Simulation summary

tetragonal In₃CuP₂Te₂ in P4̄m2, no. 115, calculated at 600 K | r²SCAN+rVV10 | 3rd-order/2nd-order force ratio in percent for thermal displacements with classical statistics: 27 | percent of heat-carrying phonon scattering due to four-phonon processes: 29 | tunnelling contribution as a percentage of thermal conductivity: 2
rhombohedral Pt₂Te₃ in R3̄m, no. 166, inner-shell 3d electrons of Te atoms, reference: NiTe2, in space group 164 | DFT (r2SCAN) | core-level binding energy referenced to the Fermi level: 573.00 eV | ΔBE: 0.38 eV | ΔBE (initial-state contribution): 0.21 eV | BE shift due to core-hole screening: 0.17 eV
monoclinic Ba₂KP₅O₁₅ in Pc, no. 7 | DFT (r2SCAN) | Fröhlich polaron constant α of conduction electrons: 3.68 | stabilisation energy of the electron polaron: 169 meV | electron polaron mass: 1.2 m_e | hole Fröhlich coupling constant: 18.2 | mean longitudinal optical phonon energy: 43 meV
orthorhombic AlPt₂ in Pnma, no. 62 | DFT (r2SCAN) | rms displacement of Pt along the a axis at 298 K: 0.073 Å | b-axis RMS displacement of Pt at 298 K: 0.071 Å | root mean square atomic displacement (Pt, ∥ c, 298 K): 0.074 Å | rms displacement of Al along the a axis at 298 K: 0.089 Å | b-axis RMS displacement of Al at 298 K: 0.075 Å | root mean square atomic displacement (Al, ∥ c, 298 K): 0.080 Å
triclinic SrMo₂O₁₁Se₂ in P1̄, no. 2 | r²SCAN+rVV10 | rms displacement of Se along the a axis at 298 K: 0.092 Å | b-axis RMS displacement of Se at 298 K: 0.083 Å | root mean square atomic displacement (Se, ∥ c, 298 K): 0.090 Å | rms displacement of O along the a axis at 298 K: 0.117 Å | b-axis RMS displacement of O at 298 K: 0.102 Å | root mean square atomic displacement (O, ∥ c, 298 K): 0.108 Å
monoclinic TiEuO₃Cl in C2/m, no. 12 | DFT (r2SCAN) | energy above the ground-state hull: 0.0 meV atom⁻¹ | cohesive energy Ec: 5.91 eV/atom | ρ: 5.09 g/cc
KBaAsO4 in Pnma | DFT (r2SCAN) | energy above the ground-state hull: 0.0 meV atom⁻¹ | cohesive energy Ec: 4.75 eV/atom | ρ: 4.43 g/cc
monoclinic Cu₂SiSe₃ in Cc, no. 9 | DFT (r2SCAN) (remark: signs depend on the cell's orientation) | d31: -0.1 pC/N | d32: -1.3 pC/N | d33: 2.2 pC/N | d35: -1.3 pC/N
NdCdGa in P-62m, holes | r²SCAN+SOC (remark: The undoped crystal's own electrons and holes change the coefficient by 10 μV/K or more up to 10²⁰ per cm³ at 300 K, up to 10²¹ at 600 K and up to 10²¹ at 900 K, and the second set's often at heavier doping and lower temperature too. Those values, of which some even have their sign reversed, hang on the overlap, and on giving electrons and holes the same relaxation time. r2SCAN can close a real gap. In the DFT code and without spin-orbit coupling, HSE06 gives these bands no gap) | largest ratio of power factor to scattering time at 300 K: 4.6 ×10¹⁰ W/(m K² s) | largest ratio of power factor to scattering time at 600 K: 8.6 ×10¹⁰ W/(m K² s) | largest ratio of power factor to scattering time at 900 K: 7.7 ×10¹⁰ W/(m K² s)
Gd2ZnO4 in C2/m | DFT (r2SCAN) | isochoric specific heat capacity (298 K): 0.325 kJ/(kg K)
monoclinic Ga₄MgO₇ in C2/c, no. 15, calculated at 300 K | DFT (r2SCAN) | lattice contribution to the thermal conductivity parallel to a: 6.0 W/(m K) | κL along b: 4.5 W/(m K) | LTC along the c-axis: 8.6 W/(m K)
BiInS2 in C2/m, holes | r²SCAN+SOC (remark: The undoped crystal's own electrons and holes change the coefficient by 10 μV/K or more up to 10²⁰ per cm³ at 300 K, up to 10²⁰ at 600 K and up to 10²⁰ at 900 K, and the second set's often at heavier doping and lower temperature too. Those values hang on the overlap, and on giving electrons and holes the same relaxation time. r2SCAN can close a real gap. HSE06 gives these bands no gap) | absolute Seebeck coefficient S(T = 300 K) at doping level N = 1e+18 cm⁻³: 15 μV K⁻¹ | absolute Seebeck coefficient S(T = 300 K) at doping level N = 1e+19 cm⁻³: 16 μV K⁻¹ | absolute Seebeck coefficient S(T = 300 K) at doping level N = 1e+20 cm⁻³: 18 μV K⁻¹ | absolute Seebeck coefficient S(T = 300 K) at doping level N = 1e+21 cm⁻³: 8 μV K⁻¹
rhombohedral SmKTe₂ in R3̄m, no. 166, conduction-band electrons | hybrid DFT (HSE06) | absolute Seebeck coefficient S(T = 600 K) at doping level N = 1e+18 cm⁻³: -616 μV K⁻¹ | absolute Seebeck coefficient S(T = 600 K) at doping level N = 1e+19 cm⁻³: -418 μV K⁻¹ | absolute Seebeck coefficient S(T = 600 K) at doping level N = 1e+20 cm⁻³: -227 μV K⁻¹ | absolute Seebeck coefficient S(T = 600 K) at doping level N = 1e+21 cm⁻³: -81 μV K⁻¹
alpha-bismuth tetratitanate, calculated at 300 K | DFT (r2SCAN) | median mean free path (MFP) of heat-conducting phonons: 5.3 nm | median speed of heat-carrying phonons: 2.1 km/s | median relaxation time τ of the heat carriers: 3.9 ps
orthorhombic CoHfAs in Pnma, no. 62 | HSE06+SOC | intrinsic c-axis conductivity normalised by the relaxation time τ at 300 K: 8.5 ×10¹⁸ per Ω m s | intrinsic c-axis conductivity normalised by the relaxation time τ at 600 K: 15 ×10¹⁸ per Ω m s | intrinsic c-axis conductivity normalised by the relaxation time τ at 900 K: 23 ×10¹⁸ per Ω m s
tetragonal lanthanum oxytelluride in I4/mmm, no. 139, calculated at 600 K | DFT (r2SCAN) | lattice contribution to the thermal conductivity parallel to a: 4.4 W/(m K) | κL along b: 4.4 W/(m K) | LTC along the c-axis: 1.8 W/(m K)
orthorhombic InBi₂AgS₅ in Cmc2₁, no. 36 | HSE06+SOC | Seebeck coefficient at zero doping and 900 K with 1/τ(E) ∝ DOS(E): -498 μV K⁻¹
β-vanadyl phosphate, calculated at 600 K | DFT (r2SCAN) | lattice contribution to the thermal conductivity parallel to a: 1.8 W/(m K) | κL along b: 4.8 W/(m K) | LTC along the c-axis: 2.1 W/(m K)
tetragonal Ir₂SrAs₂ in I4/mmm, no. 139 | DFT (r2SCAN) | mean atomic volume: 20.2 A^3/atom
monoclinic TbO₂H₂Cl in P2₁/m, no. 11 | hybrid DFT (HSE06) | ε_inf: 3.22 | refractive index n: 1.79 | double refraction: 0.060 | normal-incidence reflectivity from ε∞: 0.081 | high-frequency polarizability α∞: 7.26 Å³ per formula unit
orthorhombic CrZnN₂ in Pna2₁, no. 33, calculated at 600 K | DFT (r2SCAN) | median mean free path (MFP) of heat-conducting phonons: 97 nm | median speed of heat-carrying phonons: 3.3 km/s | median relaxation time τ of the heat carriers: 24 ps
monoclinic Ge₂SeS₃ in Cm, no. 8 | r²SCAN+rVV10 | percent change in lattice parameter a per 1% change in volume: 0.39 | relative change in lattice constant b (%) for a volume expansion of 1%: 0.08 | percentage change in lattice constant c for a volume change of 1%: 0.59
tetragonal InAgGeSe₄ in I4̄, no. 82 | DFT (r2SCAN) | powder d_eff: 61.3 pm/V | maximum second-order NLO coefficient d for co-polarized fundamental and SH waves: 83.7 pm/V | nonlinear optical Miller delta δM: 0.189 pm/V
cubic BeZn₃Se₄ in P4̄3m, no. 215, calculated at 600 K | DFT (r2SCAN) | phonon frequency below which 50% of the heat is carried for a grain size of 100 nm: 62 cm⁻¹ | phonon frequency below which 90% of the heat is carried for a grain size of 100 nm: 112 cm⁻¹